Simulation summary

At the transition-state theory on optB88-vdW//r²SCAN+rVV10 level, the reaction O-H* + Hf(NMe2)4 → O-Hf(NMe2)3* + HNMe2 (Hf(NMe2)4 = tetrakis(dimethylamido)hafnium) at a full inhibitor layer of bis(dimethylamino)dimethylsilane (bound by SiMe2(NMe2)2 + H* → SiC4H12N* + C2H7N; 2.3 per nm²) on hydroxylated monoclinic ZrO2(-111), with 4.5 bridging OH per nm² (1.33 nm² cell, gas at 10 Pa) (remark: not checked against measurements; from a constrained structure, not a true saddle; the final products' energy is unknown; the reference layer relaxed to a lower form; with estimated vibrations) shows a log10 of the net rate per site in s⁻¹, ignoring competing reactions (150 °C) of -66.4, a log10 of the net rate per site in s⁻¹, ignoring competing reactions (250 °C) of -55.2 and a log10 of the net rate per site in s⁻¹, ignoring competing reactions (350 °C) of -47.7. According to r²SCAN ΔSCF on r²SCAN+rVV10 geometries, an F atom (bonded to C; F-C 1.35 Å; one of 5 alike) of intact adsorbed hexafluorobutadiene on pristine am-InGaZnO4 surface (coverage 0.86 per nm²) (remark: its lab check passed, but had no case like this; one small patch, and a learned potential made the glass; a bond of the surface opens) has a core-level F 1s binding energy (from the vacuum level of the adsorbate-free surface, calibrated to one measured line) of 692.49 eV. According to ωB97M-V//r²SCAN+rVV10, the etch reaction ZnCl2(s) + PMe3(g) → ZnCl2(PMe3)(g) of bulk ZnCl2 (Pna21) (remark: only r2SCAN+rVV10 has a lab check's verdict) has an overall reaction energy per atom removed of 0.54 eV. According to r²SCAN+rVV10, the reaction Si-C + H2 → Si-H + H-C of one molecule with one Si-C bond in amorphous SiBCN (hydrogen content 8 at.%, cell composition Si28B24N54C8H10) (at one 1.9 Å bond picked as typical, with the attacked Si bonded to 2 N and 2 C, and the leaving C to 2 B and 2 Si at angles of 95°, 115° and 130° to the bond) (remark: the glass is a bond-switching model; this glass's gap and easiest reactions may be those of defects) has a computed gap of the cell at Γ (before the molecule comes) of 2.74 eV, a computed gap of the cell at Γ (with the molecule beside it, before it reacts) of 2.63 eV, a computed gap of the cell at Γ (at the transition state) of 2.31 eV and a computed gap of the cell at Γ (in the product) of 2.71 eV. At the r²SCAN on r²SCAN+rVV10 geometries level, an S atom (in C2H5S; bonded to C, and to Ga of the surface; accepting an H bond from O) of the adsorbed product of the step OH* + EtSH → SEt* + H2O on hydroxylated (010) face of beta-Ga2O3 bearing 5.8 terminal and 5.8 bridging OH groups per square nanometer (coverage 0.73 per nm²) (remark: the product may have lower forms) shows a Bader charge of S (ground state) of -0.51 e, a Bader charge of S (with the core hole, counting its charge) of -0.28 e and an adsorbate's gain of Bader electrons with the core hole (which overstates the charge transfer) of 0.36. According to r²SCAN-D4//ωB97X-D3(BJ), gas-phase formation of the bare Ru⁺ ion via e⁻ + Ru(OH) → Ru⁺ + OH + 2e⁻ (remark: not checked against measurements; an atom's spin-orbit lowering may be too small) has a thermochemical threshold energy at 0 K of 10.86 eV. According to harmonic transition-state theory on RPBE//rev-vdW-DF2, the reaction SiCH3* → CH3* + Si* on Mo(110) precovered with 12.5 C per nm² (1.12 nm² cell) (remark: the surface itself rearranges; the layer rearranges into a lower form than its reference; the layer has a lower arrangement that the search missed; the barrier may be too high, as the path starts above the reactants' lowest state; counts from the reactant's rearranged layer; the top may be too high, as its layer is in a higher form than the reactant's; may include a further rebuilding of the surface; the barrier may be too low, as DFT didn't follow the whole path) has a log10 of the forward rate constant in s⁻¹ (200 °C) of -9.7, a log10 of the forward rate constant in s⁻¹ (300 °C) of -5.8 and a log10 of the forward rate constant in s⁻¹ (400 °C) of -3.1. According to CCSD(T)//ωB97X-D3(BJ), the gas-phase dissociative electron attachment e⁻ + GeMe2Br → GeMeBr + CH3⁻ (remark: not checked against measurements) has a thermochemical threshold energy at 0 K of 1.65 eV. According to ωB97M-V//r²SCAN+rVV10, Ti(NMe2)4 adsorbed on bare anatase TiO2(101) (coverage 0.52 per nm², intact) (remark: not checked against measurements; partly dissociated, with a bond stretched by over 18%; at best metastable, as a reacted form is lower in r2SCAN+rVV10) has an adsorption energy (negative if bound) of -2.10 eV. According to CCSD(T)//PBE0-D3(BJ), the gas-phase reaction Al(N(CH3)2)2Cl → Al(N(CH3)2)(CH3N)Cl + CH3 (remark: not checked against measurements) has a reaction enthalpy at 298 K of 364.8 kJ/mol. At the harmonic transition-state theory on RPBE//rev-vdW-DF2 level, the reaction Rh(acac)3* → Rh(acac)2* + acac* on Rh(111) precovered with 5.1 O per nm² (1.57 nm² cell, acac: acetylacetonate) (remark: DFT didn't follow the whole path; may be too fast, as any rise to the separated fragments isn't counted; the reactant is unbound in this method, so this means little) shows a log10 of the forward rate constant in s⁻¹ (200 °C) of 5.4, a log10 of the forward rate constant in s⁻¹ (300 °C) of 7.0 and a log10 of the forward rate constant in s⁻¹ (400 °C) of 8.1. At the transition-state theory on optB88-vdW//r²SCAN+rVV10 level, the reaction HfI4 → HfI3* + I* at a full inhibitor layer of ethanol (bound by EtOH → C2H5O* + ½ H2; 4.7 per nm²) on bare copper(111) (1.48 nm² cell, gas at 10 Pa) (remark: not checked against measurements; a product has no bond to the surface, and might desorb; from a constrained structure, not a true saddle; includes a rearrangement of the surface; the inhibitors move aside, over an unknown barrier; with estimated vibrations) shows a log10 of the net rate per site in s⁻¹, ignoring competing reactions (150 °C) of 4.0, a log10 of the net rate per site in s⁻¹, ignoring competing reactions (250 °C) of 3.9 and a log10 of the net rate per site in s⁻¹, ignoring competing reactions (350 °C) of 3.9. At the CCSD(T)//ωB97X-D3(BJ) level, the gas-phase dissociative electron attachment e⁻ + As(tBu)Cl2 → As(tBu)Cl + Cl⁻ (remark: not checked against measurements) shows a thermochemical threshold energy at 0 K of -0.19 eV. At the r²SCAN+rVV10 level, a free-standing (110) slab of monoclinic (P21/c) HfO2 with 4 cation layers (bare) (remark: not checked against measurements) shows a surface energy (mean of both faces) of 1.8 J/m², an energy relative to the bulk monoclinic (P21/c) phase of 1077.0 meV per cation and a magnitude of the difference between its faces' vacuum levels of 0.00 eV. At the HSE06 on r²SCAN geometries level, an In atom (bonded to 6 O; 3.23 Å from the defect) at interstitial H (charge -1; as H on metal; nearest metals In at 1.9 Å, In at 1.9 Å, Ga at 2.5 Å, Ga at 2.6 Å and In at 3.2 Å) in amorphous In-Ga oxide (In:Ga = 2:1) (remark: such values missed their lab check, which had only other elements; a learned potential made the glass; usually not the lowest form at this charge; includes a lasting rearrangement of the glass) shows a quadrupole coupling C_Q of ¹¹⁵In of -167 MHz. According to HSE06 on r²SCAN+rVV10 geometries, a (111)-oriented SrTiO3/BaTiO3 perovskite superlattice (1 and 3 cation planes in turn, stress-free) (remark: not checked against measurements) has an energy relative to 0.25 perovskite SrTiO3 + 0.75 perovskite BaTiO3 of 26.6 meV per formula unit.